Computed values

Task: estimate the HSE06+D3(BJ) result for phosphorus [P2/m, monoclinic] (under uniaxial strain of +1% in the [010] direction, other dimensions fixed).
Answer: frequency of the lowest Γ-point optical mode (negative values denote imaginary frequencies) 150.5 1/cm

Task: estimate the DFT-r2SCAN result for Pt$_{2}$CuGa$_{2}$ [P-3m1, trigonal].
Answer: theoretical energy gap 0.00 eV

Task: estimate the DFT-r2SCAN result for CuNb$_{2}$S$_{5}$O [P1, triclinic].
Answer: density of states within about 0.4 eV of the Fermi energy 0.254 states/eV per atom, highest Γ-point phonon frequency of the simulation cell 664.6 1/cm and ΔE$_{mix}$ vs. P-1 CuNb$_{2}$O$_{6}$ and P-1 CuNb$_{2}$S$_{6}$ 33.08 meV/atom

Q: What does DFT-HSE06 give for LaZn$_{2}$Sb [P4/mmm, tetragonal]?
A: The frequency of the lowest Γ-point optical mode (negative values denote imaginary frequencies) is 26.52 1/cm.

Q: What does r²SCAN+D3(BJ) give for Mg$_{2}$Al$_{2}$Se$_{5}$ [P-3m1, trigonal]?
A: The volume is 22.9 Å³/atom.

Q: What does DFT (LDA) give for Sc$_{2}$TeSe [P-6m2, hexagonal]?
A: The volume is 21.4 Å³/atom.

Task: estimate the DFT-r2SCAN result for CuNiGe$_{3}$O$_{8}$ [Cm, monoclinic].
Answer: magnetic moment 0.23 μB per atom

Q: What does DFT-PBEsol give for Zr$_{2}$As [I4/mmm, tetragonal] (under uniaxial strain of +2% in the [001] direction, other dimensions fixed)?
A: The frequency of the lowest Γ-point optical mode (negative values denote imaginary frequencies) is 95.02 1/cm.

Task: estimate the vdW-DF3-opt1 result for Sc5SbBi4 [Immm].
Answer: ΔE$_{f}$ -0.81 eV per atom

Task: estimate the DFT-r2SCAN result for Sc$_{2}$HfMn [P4/mmm, tetragonal] (remark: doubtful: it relaxed to a cell whose proportions differ from the given one's by over 8%).
Answer: density of states within about 0.2 eV of the Fermi energy 1.292 states/eV per atom, average Fermi velocity 2.421 10⁵ m/s, spin polarization P close to the Fermi level -24.90 % and largest local spin magnetic moment μ$_{spin}$ 3.869 μB

Q: What does DFT-PBEsol give for Lu$_{4}$Pd$_{3}$PtBi$_{4}$ [P-43m, cubic] (remark: without LO-TO splitting)?
A: The top zone-centre optical mode is 152 1/cm.

Task: estimate the HISS result for La$_{4}$Hg$_{3}$Zn [P4/mmm, tetragonal] (at a pressure of 8 GPa).
Answer: density of states within about 0.2 eV of the Fermi energy 0.770 states/eV per atom

Task: estimate the DFT-r2SCAN result for Sc$_{3}$HfZr$_{2}$Ni$_{6}$ [C2/m, monoclinic].
Answer: volume 15.9 Å³/atom

Q: What does PET-MAD-S 1.6 (machine-learned potential) give for CsTl2NbSe4 [I-42m]?
A: The Hill shear modulus is 5.45 GPa, the E$_{Hill}$ is 14.91 GPa, the c$_{11}$ is 45.24 GPa, the c$_{12}$ is 9.56 GPa, the c$_{13}$ is 6.32 GPa and the c$_{33}$ is 35.71 GPa.

Task: estimate the DFT-r2SCAN result for ZnTlAlSe$_{3}$Te [P1, triclinic] (-1% biaxial strain parallel to (001)) (remark: without LO-TO splitting).
Answer: top zone-centre optical mode 355 1/cm

Task: estimate the DFT-r2SCAN result for YScAg$_{4}$ [C2/m, monoclinic] (+1.5% biaxial strain parallel to (010)) (remark: without LO-TO splitting).
Answer: top zone-centre optical mode 214 1/cm

Q: What does DFT-HSE06 give for ScGaO$_{3}$ [R-3c, rhombohedral]?
A: The volume is 10.3 Å³/atom.

Q: What does DFT-HSE06 give for Sc2CuAl [P4/mmm]?
A: The density of states within about 0.2 eV of the Fermi energy is 0.417 states/eV per atom, the average Fermi velocity is 5.462 10⁵ m/s, the Hill shear modulus is 54.28 GPa, the E$_{Hill}$ is 134.1 GPa, the c$_{11}$ is 135.5 GPa and the c$_{12}$ is 50.86 GPa.

Q: What does DFT-PBEsol give for Sc$_{2}$GeTe [R-3m, rhombohedral]?
A: The frequency of the lowest Γ-point optical mode (negative values denote imaginary frequencies) is 127.1 1/cm, the 300 K lattice-scattering resistivity in the basal plane is 19.12 μΩ-cm, the c-axis ρ$_{e}$-ph at 300 K is 20.53 μΩ-cm, the λ$_{ep}$ is 0.123 and the electron mean free path at 300 K is 20.58 nm.

Task: estimate the PBEsol+D3(BJ) result for Ga$_{2}$AlP$_{3}$ [P3m1, trigonal].
Answer: volume 20.1 Å³/atom

Task: estimate the DFT-r2SCAN result for NbRu$_{3}$B [Pm-3m, cubic].
Answer: theoretical energy gap 0.00 eV

Task: estimate the rev-vdW-DF2 result for TiPtSi [P63mc].
Answer: volume 15.4 Å³/atom

Q: What does PET-OMAD-S (machine-learned potential) give for CuAg$_{2}$VTe$_{4}$ [P-42m, tetragonal]?
A: The bulk modulus B$_{0}$ is 20 GPa.

Task: estimate the PET-OMat-S (machine-learned potential) result for CsRbLi$_{2}$I$_{4}$ [Imm2, orthorhombic].
Answer: ΔE$_{f}$ -1.48 eV per atom

Task: estimate the DFT-r2SCAN result for SrCu4P2 [R-3m].
Answer: frequency of the lowest Γ-point optical mode (negative values denote imaginary frequencies) 67.66 1/cm

Q: What does DFT-HSE06 give for Ta3W2Ru [Cmm2]?
A: The theoretical energy gap is 0.00 eV.

Q: What does SevenNet-l3i5+D3(BJ) (machine-learned potential) give for MgCd$_{5}$S$_{2}$Te$_{4}$ [P3m1, trigonal] (at a pressure of 6 GPa) (remark: without LO-TO splitting)?
A: The top zone-centre optical mode is 407 1/cm.

Task: estimate the DFT-PBEsol result for Ba$_{2}$La$_{4}$S$_{5}$O$_{3}$ [Cm, monoclinic].
Answer: harmonic average of the effective mass of holes over crystal directions 1.420 m₀ and highest Γ-point phonon frequency of the simulation cell 409.2 1/cm

Task: estimate the DFT-r2SCAN result for Cs$_{2}$OsO$_{2}$F$_{4}$ [C2/m, monoclinic] (under uniaxial strain of +2.4% in the [001] direction, other dimensions fixed) (remark: without LO-TO splitting).
Answer: top zone-centre optical mode 947 1/cm

Q: What does DFT-PBEsol give for Sc3GaN [P63/mmc]?
A: The density of states within about 0.2 eV of the Fermi energy is 0.889 states/eV per atom, the Hill shear modulus is 55.91 GPa, the E$_{Hill}$ is 138.9 GPa, the c$_{11}$ is 198.1 GPa, the c$_{12}$ is 42.10 GPa and the c$_{13}$ is 31.41 GPa.

Task: estimate the DFT-PBEsol result for CrRh$_{2}$Pt [C2/m, monoclinic].
Answer: volume 13.5 Å³/atom

Task: estimate the r²SCAN+D3(BJ) result for SrCaRuH$_{6}$ [F-43m, cubic].
Answer: ΔE$_{f}$ -0.72 eV per atom